First-principles data

## CHCC* → CH* + C2* on Al-terminated θ-CuAl2(001)
rev-vdW-DF2 results
remark: this method missed its lab check; the surface itself rearranges
ETS − EIS, with the adsorbed reactant as initial state: 1.29 eV

## reaction Si2* → 2 Si* on Co/Si-terminated CoSi(100)
rev-vdW-DF2 results
remark: this method missed its lab check; the saddle has no imaginary mode on a rigid slab; the top lies below the separated reactants or products
ETS − EIS, with the adsorbed reactant as initial state: 0.29 eV

## the reaction Al(N(CH3)2)* → Al* + N(CH3)2* on Mo(110)
RPBE//rev-vdW-DF2 results
ETS − EIS, with the adsorbed reactant as initial state: 0.55 eV

## CH2C(O)CHC(CH2)O(ads) → CH2C(O)CHC(CH)O(ads) + H(ads) on Ru(0001) at an O precoverage of 3.9 nm⁻², simulation cell of 1.02 nm² in the surface plane
r2SCAN+rVV10//rev-vdW-DF2 results
remark: the same calculation in rev-vdW-DF2 missed its lab check on clean surfaces' barriers; the layer rearranges into a higher form than its reference, and a lower one may exist
ETS − EIS, with the adsorbed reactant as initial state: 1.35 eV
Ea,rev (from separately adsorbed products): 0.31 eV
ΔETS relative to the clean surface (gas-phase reference for both): 0.88 eV

## decomposition SiH3* → SiH2* + H* over Si-terminated IrSi(011), indexed with b < a < c
RPBE//rev-vdW-DF2 results
remark: the saddle is mainly another motion than the bond's breaking; further bonds break past the saddle
ETS − EIS, with the adsorbed reactant as initial state: 0.43 eV

## NH2NH(ads) → NHNH(ads) + H(ads) on HfN(100) with mixed Hf/N termination
r2SCAN+rVV10//rev-vdW-DF2 results
remark: the same calculation in rev-vdW-DF2 missed its lab check; the program warned about an electronic state
ETS − EIS, with the adsorbed reactant as initial state: 1.08 eV

## the reaction CH2OH* → CHOH* + H* on Si-terminated Mo5Si3(110)
r2SCAN+rVV10//rev-vdW-DF2 results
remark: the same calculation in rev-vdW-DF2 missed its lab check; the barrier may be too low, as DFT didn't follow the whole path
ETS − EIS, with the adsorbed reactant as initial state: 0.71 eV

## the reaction Mo((CH3)3CN)2(N(CH3)2)2* → Mo((CH3)3CN)2(N(CH3)2)* + N(CH3)2* on Si-terminated Mo3Si(110)
r2SCAN+rVV10//rev-vdW-DF2 results
remark: the same calculation in rev-vdW-DF2 missed its lab check; the barrier may be far too high, as the path may not begin at the reactant's lowest pose
ETS − EIS, with the adsorbed reactant as initial state: 0.88 eV
transition-state energy referenced to the vapour-phase reactant: -2.51 eV

## B–N bond scission of BN* to B* + N* over the Si termination of NiSi2(111)
rev-vdW-DF2 results
remark: this method missed its lab check; the surface itself rearranges
ETS − EIS, with the adsorbed reactant as initial state: 2.24 eV

## reaction Ir(acac)3* → Ir(CH3C(O)CC(CH3)O)(acac)2* + H* on Ir(111) precovered with 3.7 NH per nm², 1.61 nm² cell, acac: acetylacetonate
RPBE//rev-vdW-DF2 results
remark: the layer rearranges into a higher form than its reference, and a lower one may exist; the search may have missed a lower arrangement of the layer; the reactant is unbound in this method, so this means little
ETS − EIS, with the adsorbed reactant as initial state: 3.07 eV

## the reaction Al(CH3)ClF* → Al(CH3)F* + Cl* on Al-terminated Al3Ta(110)
RPBE//rev-vdW-DF2 results
ETS − EIS, with the adsorbed reactant as initial state: 0.53 eV
transition-state energy referenced to the vapour-phase reactant: -0.76 eV

## decomposition of adsorbed cyclic CH(O)CHCHCHCH to adsorbed cyclopentadienyl and adsorbed atomic oxygen on the (0001) surface of cobalt
rev-vdW-DF2 results
remark: this method missed its lab check
ETS − EIS, with the adsorbed reactant as initial state: 0.38 eV